Calculated properties

When ordered Sn0.25Si0.75 in P2/m is calculated with GGA-PBEsol, the elastic Debye temperature is 399.4 K.
We ran PET-OMat-S (machine-learned potential) on TaMo3Au2 in Amm2 and found that its elastic Debye temperature is 193.0 K.
We ran GGA-PBEsol on Pb3SSeTe in P3m1 and found that its elastic Debye temperature is 204.2 K.
We ran HSE on MgYPt2 in P4/mmm and found that its elastic Debye temperature is 253.0 K.